Simulation summary

WC gives a (111)-oriented surface of PdNa2H6 (#225) (slab thickness = 16.7 Å) an electron affinity χ of 2.64 eV.